Relaxed structures from a DFT study of Al(N(CH3)2)I adsorbed on Al-terminated D023-ZrAl3(110)

They can include metastable forms and reference structures, such as a clean host or a free molecule. Learned potentials proposed many of the starting structures, and made any amorphous part.

A slab (Al67C2H6INZr18), relaxed in rev-vdW-DF2 with the first 48 atoms held:
95
Lattice="12.1265 0 0 -0.2084 12.1247 0 0 0 25" pbc="T T F"
Al 6.063 0 6
Al 0.993 1.01 6
Al 8.05 2.021 6
Al 2.979 3.031 6
Al 10.036 4.042 6
Al 4.966 5.052 6
Al -0.104 6.062 6
Al 6.952 7.073 6
Al 1.882 8.083 6
Al 8.938 9.094 6
Al 3.869 10.104 6
Al 10.925 11.114 6
Al 3.529 0.505 7.417
Zr 10.662 1.439 7.417
Zr 5.437 2.602 7.417
Al 0.444 3.537 7.417
Al 7.502 4.546 7.417
Zr 2.508 5.481 7.417
Zr 9.41 6.644 7.417
Al 4.416 7.579 7.417
Al 11.474 8.588 7.417
Zr 6.481 9.523 7.417
Zr 1.256 10.685 7.417
Al 8.389 11.62 7.417
Al 6.063 0 8.834
Al 0.993 1.01 8.834
Al 8.05 2.021 8.834
Al 2.979 3.031 8.834
Al 10.036 4.042 8.834
Al 4.966 5.052 8.834
Al -0.104 6.062 8.834
Al 6.952 7.073 8.834
Al 1.882 8.083 8.834
Al 8.938 9.094 8.834
Al 3.869 10.104 8.834
Al 10.925 11.114 8.834
Zr 3.451 0.581 10.25
Al 10.584 1.516 10.25
Al 5.515 2.525 10.25
Zr 0.522 3.46 10.25
Zr 7.423 4.623 10.25
Al 2.43 5.558 10.25
Al 9.488 6.567 10.25
Zr 4.495 7.502 10.25
Zr 11.396 8.665 10.25
Al 6.403 9.599 10.25
Al 1.334 10.608 10.25
Zr 8.467 11.543 10.25
Al 8.05 2.016 11.586
Al 10.039 4.043 11.576
Al -0.102 6.05 11.636
Al 1.876 8.084 11.572
Al 3.87 10.107 11.586
Al 5.853 12.121 11.586
Al 1.005 1.027 11.726
Al 2.958 3.019 11.724
Al 4.971 5.06 11.709
Al 6.937 7.066 11.707
Al 8.963 9.116 11.74
Al 10.914 11.104 11.719
Zr 5.437 2.586 13.048
Zr 9.416 6.615 13.036
Zr 1.269 10.685 13.048
Zr 10.652 1.442 13.059
Zr 2.505 5.5 13.059
Zr 6.491 9.515 13.072
Al 11.461 8.611 13.316
Al 3.461 0.573 13.421
Al 0.473 3.526 13.425
Al 7.399 4.609 13.357
Al 4.489 7.516 13.407
Al 8.456 11.561 13.398
Al 8.034 2.013 14.242
Al 9.977 3.994 14.207
Al 1.941 8.11 14.208
Al 3.88 10.113 14.238
Al 5.856 12.119 14.242
Al 0.001 6.12 14.434
Al 2.954 3.03 14.549
Al 4.961 5.05 14.527
Al 10.916 11.071 14.549
Al 0.995 1.031 14.551
Al 6.937 7.085 14.571
Al 8.949 9.098 14.584
Al 9.681 6.429 15.738
N 11.526 6.304 16.376
H 11.773 8.416 16.484
H 11.493 4.197 16.697
C -0.114 7.516 17.071
C 11.846 5.113 17.196
H 0.981 7.469 17.213
H 0.812 5.028 17.334
I 8.052 6.275 17.736
H 11.537 7.606 18.063
H 11.362 5.18 18.185

A slab (Al67C2H6INZr18), relaxed in rev-vdW-DF2 with the first 48 atoms held:
95
Lattice="12.1265 0 0 -0.2084 12.1247 0 0 0 25" pbc="T T F"
Al 6.063 0 6
Al 0.993 1.01 6
Al 8.05 2.021 6
Al 2.979 3.031 6
Al 10.036 4.042 6
Al 4.966 5.052 6
Al -0.104 6.062 6
Al 6.952 7.073 6
Al 1.882 8.083 6
Al 8.938 9.094 6
Al 3.869 10.104 6
Al 10.925 11.114 6
Al 3.529 0.505 7.417
Zr 10.662 1.439 7.417
Zr 5.437 2.602 7.417
Al 0.444 3.537 7.417
Al 7.502 4.546 7.417
Zr 2.508 5.481 7.417
Zr 9.41 6.644 7.417
Al 4.416 7.579 7.417
Al 11.474 8.588 7.417
Zr 6.481 9.523 7.417
Zr 1.256 10.685 7.417
Al 8.389 11.62 7.417
Al 6.063 0 8.834
Al 0.993 1.01 8.834
Al 8.05 2.021 8.834
Al 2.979 3.031 8.834
Al 10.036 4.042 8.834
Al 4.966 5.052 8.834
Al -0.104 6.062 8.834
Al 6.952 7.073 8.834
Al 1.882 8.083 8.834
Al 8.938 9.094 8.834
Al 3.869 10.104 8.834
Al 10.925 11.114 8.834
Zr 3.451 0.581 10.25
Al 10.584 1.516 10.25
Al 5.515 2.525 10.25
Zr 0.522 3.46 10.25
Zr 7.423 4.623 10.25
Al 2.43 5.558 10.25
Al 9.488 6.567 10.25
Zr 4.495 7.502 10.25
Zr 11.396 8.665 10.25
Al 6.403 9.599 10.25
Al 1.334 10.608 10.25
Zr 8.467 11.543 10.25
Al 8.05 2.016 11.586
Al 10.039 4.044 11.577
Al -0.103 6.05 11.636
Al 1.875 8.084 11.571
Al 3.87 10.107 11.586
Al 5.853 12.121 11.586
Al 1.005 1.027 11.726
Al 2.958 3.019 11.724
Al 4.971 5.06 11.709
Al 6.937 7.066 11.707
Al 8.963 9.116 11.74
Al 10.914 11.104 11.719
Zr 5.437 2.586 13.048
Zr 9.416 6.615 13.037
Zr 1.269 10.686 13.048
Zr 10.652 1.443 13.06
Zr 2.505 5.501 13.059
Zr 6.491 9.515 13.071
Al 11.461 8.61 13.316
Al 3.461 0.573 13.421
Al 0.473 3.526 13.426
Al 7.399 4.609 13.357
Al 4.489 7.517 13.405
Al 8.456 11.562 13.398
Al 8.035 2.015 14.242
Al 9.979 3.996 14.209
Al 1.942 8.11 14.207
Al 3.881 10.114 14.239
Al 5.856 12.119 14.242
Al 0.002 6.119 14.437
Al 2.955 3.03 14.549
Al 4.962 5.051 14.526
Al 10.916 11.071 14.549
Al 0.995 1.031 14.551
Al 6.936 7.085 14.57
Al 8.95 9.099 14.584
Al 9.685 6.436 15.74
N 11.528 6.314 16.381
H 11.77 8.427 16.479
H 11.482 4.21 16.723
C -0.106 7.529 17.066
C 11.851 5.128 17.207
H 0.991 7.488 17.192
H 0.817 5.035 17.331
I 8.052 6.277 17.735
H 11.559 7.62 18.064
H 11.382 5.21 18.203

A slab (Al67C2H6INZr18), relaxed in rev-vdW-DF2 with the first 48 atoms held:
95
Lattice="12.1265 0 0 -0.2084 12.1247 0 0 0 25" pbc="T T F"
Al 6.063 0 6
Al 0.993 1.01 6
Al 8.05 2.021 6
Al 2.979 3.031 6
Al 10.036 4.042 6
Al 4.966 5.052 6
Al -0.104 6.062 6
Al 6.952 7.073 6
Al 1.882 8.083 6
Al 8.938 9.094 6
Al 3.869 10.104 6
Al 10.925 11.114 6
Al 3.529 0.505 7.417
Zr 10.662 1.439 7.417
Zr 5.437 2.602 7.417
Al 0.444 3.537 7.417
Al 7.502 4.546 7.417
Zr 2.508 5.481 7.417
Zr 9.41 6.644 7.417
Al 4.416 7.579 7.417
Al 11.474 8.588 7.417
Zr 6.481 9.523 7.417
Zr 1.256 10.685 7.417
Al 8.389 11.62 7.417
Al 6.063 0 8.834
Al 0.993 1.01 8.834
Al 8.05 2.021 8.834
Al 2.979 3.031 8.834
Al 10.036 4.042 8.834
Al 4.966 5.052 8.834
Al -0.104 6.062 8.834
Al 6.952 7.073 8.834
Al 1.882 8.083 8.834
Al 8.938 9.094 8.834
Al 3.869 10.104 8.834
Al 10.925 11.114 8.834
Zr 3.451 0.581 10.25
Al 10.584 1.516 10.25
Al 5.515 2.525 10.25
Zr 0.522 3.46 10.25
Zr 7.423 4.623 10.25
Al 2.43 5.558 10.25
Al 9.488 6.567 10.25
Zr 4.495 7.502 10.25
Zr 11.396 8.665 10.25
Al 6.403 9.599 10.25
Al 1.334 10.608 10.25
Zr 8.467 11.543 10.25
Al 8.044 2.025 11.586
Al 10.036 4.047 11.588
Al 12.02 6.059 11.59
Al 1.892 8.08 11.583
Al 3.866 10.117 11.577
Al 5.852 12.122 11.592
Al 1.013 1.028 11.723
Al 2.967 3.015 11.726
Al 4.977 5.058 11.718
Al 6.937 7.051 11.728
Al 8.956 9.105 11.721
Al 10.927 11.114 11.697
Zr 10.655 1.459 13.044
Zr 2.491 5.48 13.046
Zr 6.46 9.535 13.038
Zr 1.273 10.671 13.048
Zr 5.445 2.587 13.061
Zr 9.408 6.654 13.078
Al 4.451 7.509 13.331
Al 8.489 11.537 13.348
Al 3.483 0.543 13.437
Al 0.506 3.474 13.411
Al 7.446 4.584 13.377
Al 11.403 8.661 13.462
Al 6.093 0.012 14.242
Al 8.057 2.014 14.238
Al 10.036 4.053 14.243
Al 12.018 6.061 14.245
Al 1.867 8.067 14.234
Al 3.827 10.071 14.261
Al 1.008 1.024 14.546
Al 4.976 5.071 14.538
Al 6.94 7.014 14.52
Al 10.958 11.141 14.488
Al 2.968 3.017 14.55
Al 8.966 9.098 14.706
Al 6.444 9.543 15.76
H 8.453 11.617 16.467
N 8.223 9.503 16.584
H 8.156 7.452 17.15
C 8.632 10.794 17.177
H 9.707 10.784 17.432
C 8.462 8.424 17.567
I 4.627 9.697 17.585
H 9.536 8.366 17.82
H 8.058 10.992 18.1
H 7.888 8.606 18.492

A slab (Al67C2H6INZr18), relaxed in rev-vdW-DF2 with the first 48 atoms held:
95
Lattice="12.1265 0 0 -0.2084 12.1247 0 0 0 25" pbc="T T F"
Al 6.063 0 6
Al 0.993 1.01 6
Al 8.05 2.021 6
Al 2.979 3.031 6
Al 10.036 4.042 6
Al 4.966 5.052 6
Al -0.104 6.062 6
Al 6.952 7.073 6
Al 1.882 8.083 6
Al 8.938 9.094 6
Al 3.869 10.104 6
Al 10.925 11.114 6
Al 3.529 0.505 7.417
Zr 10.662 1.439 7.417
Zr 5.437 2.602 7.417
Al 0.444 3.537 7.417
Al 7.502 4.546 7.417
Zr 2.508 5.481 7.417
Zr 9.41 6.644 7.417
Al 4.416 7.579 7.417
Al 11.474 8.588 7.417
Zr 6.481 9.523 7.417
Zr 1.256 10.685 7.417
Al 8.389 11.62 7.417
Al 6.063 0 8.834
Al 0.993 1.01 8.834
Al 8.05 2.021 8.834
Al 2.979 3.031 8.834
Al 10.036 4.042 8.834
Al 4.966 5.052 8.834
Al -0.104 6.062 8.834
Al 6.952 7.073 8.834
Al 1.882 8.083 8.834
Al 8.938 9.094 8.834
Al 3.869 10.104 8.834
Al 10.925 11.114 8.834
Zr 3.451 0.581 10.25
Al 10.584 1.516 10.25
Al 5.515 2.525 10.25
Zr 0.522 3.46 10.25
Zr 7.423 4.623 10.25
Al 2.43 5.558 10.25
Al 9.488 6.567 10.25
Zr 4.495 7.502 10.25
Zr 11.396 8.665 10.25
Al 6.403 9.599 10.25
Al 1.334 10.608 10.25
Zr 8.467 11.543 10.25
Al 8.047 2.03 11.583
Al 10.049 4.04 11.577
Al 12.019 6.06 11.592
Al 1.886 8.078 11.586
Al 3.874 10.104 11.588
Al 5.852 12.122 11.59
Al 1.011 1.031 11.723
Al 2.963 3.018 11.726
Al 4.972 5.063 11.718
Al 6.931 7.057 11.729
Al 8.95 9.111 11.721
Al 10.924 11.117 11.696
Zr 10.648 1.457 13.048
Zr 5.437 2.585 13.046
Zr 9.422 6.624 13.039
Zr 1.276 10.679 13.044
Zr 2.493 5.489 13.061
Zr 6.491 9.521 13.078
Al 7.431 4.58 13.33
Al 11.388 8.686 13.35
Al 3.465 0.566 13.411
Al 0.483 3.492 13.437
Al 4.455 7.524 13.376
Al 8.464 11.551 13.462
Al 8.034 2.006 14.234
Al -0.092 6.094 14.242
Al 1.875 8.091 14.238
Al 3.88 10.104 14.243
Al 5.854 12.12 14.245
Al 10.004 4 14.26
Al 1.007 1.026 14.546
Al 4.985 5.063 14.538
Al 6.893 7.06 14.519
Al 10.951 11.149 14.487
Al 2.966 3.02 14.55
Al 8.941 9.123 14.706
Al 9.428 6.612 15.764
H 11.464 8.658 16.477
N 9.354 8.393 16.585
H 7.301 8.298 17.144
C 10.635 8.827 17.182
H 10.606 9.904 17.43
I 9.61 4.801 17.591
C 8.267 8.619 17.564
H 8.192 9.692 17.813
H 10.839 8.263 18.109
H 8.455 8.051 18.491
